Calculated properties

Formula, Symmetry, Case, Method, Remark, Result
Ba2RuAlO6, R-3m, "neutral Ru-on-Al antisite (site 2 of 2), 40-atom cell", HSE12s, not the ground state, calculated gap between the highest occupied and lowest unoccupied levels 1.077 eV; net μ_spin per cell 11 Bohr magnetons; highest spin magnetic moment among all atomic sites 1.887 Bohr magnetons
Ga2AlSb3, "P31m, No. 157", "Sn-for-Al substitution, 1-in-6 replacement", N12, -, calculated gap between the highest occupied and lowest unoccupied levels 0.000 eV
Zn2SiO4, "I-42d, No. 122", "Na-for-Si substitution, 1-in-6 replacement", LC-ωPBE, -, calculated gap between the highest occupied and lowest unoccupied levels 0.000 eV; net μ_spin per cell 3 Bohr magnetons; highest spin magnetic moment among all atomic sites 0.629 Bohr magnetons
In3Ga4As7, "R3, No. 146", "neutral As antisite on the In site, supercell of 28 atoms", vdW-DF2, -, calculated gap between the highest occupied and lowest unoccupied levels 0.000 eV
HfSn2GeO8, Cmmm, "neutral Sn vacancy, 24-atom cell", HISS, -, calculated gap between the highest occupied and lowest unoccupied levels 2.042 eV; net μ_spin per cell 4 Bohr magnetons; highest spin magnetic moment among all atomic sites 0.978 Bohr magnetons
Sr3CuPtO6, "C2/c, No. 15", "Nb-for-Pt substitution, 1-in-4 replacement", hybrid DFT (HSE06), not the ground state, calculated gap between the highest occupied and lowest unoccupied levels 0.116 eV; net μ_spin per cell 3 Bohr magnetons; highest spin magnetic moment among all atomic sites 0.711 Bohr magnetons
CdSnGeO5, C2/c, "neutral Sn vacancy, 32-atom cell", hybrid DFT (HSE06), -, calculated gap between the highest occupied and lowest unoccupied levels 0.050 eV; net μ_spin per cell 4 Bohr magnetons; highest spin magnetic moment among all atomic sites 0.908 Bohr magnetons
wurtzite InAs, "P63mc, No. 186", "Al-for-In substitution, doped with 25% aluminum", LDA+SOC, -, calculated gap between the highest occupied and lowest unoccupied levels 0.000 eV
RbTe, Pbam, "Ba substituting for Rb, 1 in 16", hybrid DFT (HSE06), "doubtful: a missing or small moment may come from starting with too little spin, or none", calculated gap between the highest occupied and lowest unoccupied levels 0.000 eV
stannite Cu2HgGeS4, I-42m, "Ni substituting for Hg, 1 in 4", DFT (r2SCAN), "doubtful: the moment doesn't fit the electron count, so bands are partly filled on this k-mesh", calculated gap between the highest occupied and lowest unoccupied levels 0.000 eV
MgCN2, "Pnma, No. 62", "S-for-N substitution (site 2 of 2), 1-in-16 replacement", optB88-vdW, -, calculated gap between the highest occupied and lowest unoccupied levels 0.848 eV
Hf3TiS2Se6, P3m1, -, optB88-vdW, -, calculated gap between the highest occupied and lowest unoccupied levels 0.110 eV